Simulation summary

| formula | symmetry | system | theory | remark | result |
|---|---|---|---|---|---|
| Ni | Fm-3m, No. 225 | tensile axis ∥ [111], all other σ_ij = 0 | PBEsol | this method missed its lab check; in PBEsol an instability sets in before the peak | ideal tensile strength (first maximum of the true stress) 38.9 GPa; ideal strength normalized by Young's modulus 0.105 |
| amorphous HfO2 with 6.7 OH groups/nm² | - | Cl atom (bonded to Si; accepting an H bond from O) of intact adsorbed SiMeCl3, surface coverage 0.84 nm⁻² | r2SCAN+rVV10 | one small patch, and a learned potential made the glass; at best metastable, as a reacted form is lower; a bond of the surface opens | length of the Cl–Si bond 2.11 Å; d(H···A) of the H-bond accepted from O 2.20 Å; height along the surface normal, measured from the adsorbate-free slab's topmost heavy atom 0.6 Å |
| hydroxylated rutile SnO2(110), with 4.7 terminal OH and 4.7 bridging OH per nm² | - | ordered monolayer of the aminosilane C8H21NSi (O-H* + R-SiMe2(NMe2) → O-SiMe2R* + HNMe2, R = butyl), areal density 3.11 nm⁻², 2-molecule supercell | rev-vdW-DF2 | this kind of calculation missed its lab check; sensitive to the slab's thickness; such tilts were far too large | average inclination of the tails to the substrate normal 21 degrees |
| amorphous HfO2 between TaN(001) electrodes with 4.8 more O per nm² | - | O atom (bonded to 2 Hf at 2.01 to 2.18 Å and 1 Ta at 2.03 Å; 2.2 Å from the defect's centre; 2.1 Å into the amorphous HfO2 from the electrode's outer plane) at interstitial H (1.8 Å into the amorphous HfO2 from the electrode's outer plane) in a stack | r2SCAN ΔSCF | atoms' shifts narrowly missed their lab check; one small model of the interface; the stack has a lower, rebuilt form | O 1s binding energy shift with respect to the same atom without the defect -0.32 eV |
| β-Si3N4(0001) with a mixed termination of 6.0 NH2 nm⁻² and 6.0 NH nm⁻² | - | etch step (*N)2(*NH)Ge(NH2) + HCl(g) → (*N)2(*NH)GeCl + NH3(g) (HCl replacing NH2; Ge in place of the reacting Si atom), lateral cell size: 1.50 nm² | HSE06-D3(BJ)//r2SCAN+rVV10 | r2SCAN+rVV10 missed its lab check on barriers; a higher saddle may lie on the way; a proton is already shared or passed in the adsorbed state; the saddle covers only a later part of the step | activation energy from the adsorbed state 1.39 eV; overall activation energy (maximum energy rise from any state to any later state, desorption included) 1.39 eV |
| the gas-phase dissociative ionization e⁻ + PH(NMe2) → PH + NMe2⁺ (rearranged) + 2 e⁻ | - | - | ωB97M-V//ωB97X-D3(BJ) | not checked against measurements | E_th (thermochemical, 0 K) 8.75 eV |
| gaseous SiBr2I2 | - | name: dibromodiiodosilane | G0W0@ωB97X-D3(BJ)//ωB97X-D3(BJ) | - | binding energy of occupied level 7, counted from the highest, with levels of like energy grouped 13.4 eV; binding energy of occupied level 8, counted from the highest, with levels of like energy grouped 13.7 eV; binding energy of occupied level 9, counted from the highest, with levels of like energy grouped 16.9 eV |
| HfO2/GaN(0001) interface with a nearby nitrogen vacancy | - | 0.9 Å into GaN from interface 2, N-polarity (000-1) face of GaN touching HfO2, 3 bonds to Ga and 1 to Hf | r²SCAN | one site in one model; one charge is only metastable; the same calculation in HSE06 missed its lab check | defect transition level (-1/-2) above E_V of GaN 3.10 eV; defect transition level (-1/-3) above E_V of GaN 2.95 eV; defect transition level (-2/-3) above E_V of GaN 2.80 eV |
| bare Al(111) | - | ordered monolayer of the thiol C8H18S (R-SH → RS* + ½ H2, R = octyl), 3.63 molecules per nm², 1 per cell | rev-vdW-DF2 | not checked against measurements | bare-substrate work function 4.25 eV |
| O at an interstitial site in amorphous In-Ga oxide (In:Ga = 1:2 at. ratio) | - | where the defect of charge 0 is a peroxide species, first O coordinated to Ga at 1.95 Å and In at 2.18 Å, second to In at 2.14 and 2.15 Å, E_F at the bottom of the conduction band, with respect to 1/2 O2 | HSE06 | a learned potential made the glass; not checked against measurements, and a related check on crystals missed; one site in one model; includes a lasting rearrangement of the glass | defect formation energy E^f[X^q] for q = -2 -1.46 eV |
| bond scission HCOOH(a) → CHOH(a) + O(a) on Ru(10-15) with an ethylbenzene adlayer of 1.8 molecules/nm² | - | 1.69 nm² cell, PhEt: ethylbenzene | rev-vdW-DF2 | - | breaking O-C bond distance at the TS 1.96 Å; magnitude of the TS imaginary frequency with the slab atoms held fixed 252 cm-1; q_ads(TS), net Bader charge -0.76 e; zero-point vibrational energy correction to the forward reaction barrier -0.04 eV |
| Ta | Im-3m, No. 229 | vacancy-assisted bismuth migration, substituting for Ta, as a complex with a vacant Ta site | r²SCAN | - | bismuth Bader net charge in the minimum-energy state -0.83 e; m_Bi, lowest-energy state 0 μB; relaxation volume in the lowest-energy state -1.6 Å³; shortest Bi–Ta interatomic distance in the most stable configuration 2.95 Å |
| the reaction Al(CH3)3* → Al(CH3)2* + CH3* on Al-terminated RuAl(100) precovered with 11.2 CO per nm² | - | 1.07 nm² cell | optB88-vdW//rev-vdW-DF2 | this method puts whole depositions too far uphill; it may split as it lands; the layer rearranges into a higher form than its reference, and a lower one may exist; an adsorbed state may be short-lived | reaction energy with each species adsorbed separately 2.25 eV |
| zircon (ZrSiO4) | - | tantalum at the zirconium position, growth conditions chosen to minimise the dopant's formation energy, chemical potentials of -0.56 eV (Ta) and -3.28 eV (Zr) referenced to the elements | r2SCAN with HSE06 band edges | not checked against measurements | formation energy at the VBM for charge state +1 -3.75 eV; formation energy at the VBM for charge state 0 1.07 eV; formation energy at the VBM for charge state -1 7.58 eV; E_form (E_F at midgap) -0.53 eV |
| amorphous oxide of Ga and Zn in the atomic ratio 5:1 | - | Zn atom (bonded to 5 O and 1 H; to 6 O without the defect; 2.17 Å from the defect) at interstitial H (charge -1; as H on metal; nearest metals Ga at 1.5 Å, Zn at 2.2 Å, Ga at 2.7 Å, Ga at 3.0 Å and Ga at 3.3 Å) | LAK on r2SCAN geometries | such values missed their lab check; a learned potential made the glass; usually not the lowest form at this charge; includes a lasting rearrangement of the glass; the sign means little, as η is near 1 | ⁶⁷Zn C_Q -13.5 MHz |
| bare Ir(111) | - | band of the symmetric Ru-C stretch of CH bonded to two C and Ru (one mode per cell) at the reacting site after the step Ru(EtCp)2 → C14H17Ru* + H* (Ru(EtCp)2 dissociates at a C-H bond of an ethyl's CH3), 1.0 nm² cell | rev-vdW-DF2 | the product may have lower forms | mean bond distance of the stretching bonds 2.186 Å |